{"compound": "low-temperature Mn₄Al₁₁", "method": "r²SCAN", "net moment [μB/atom]": 0.14}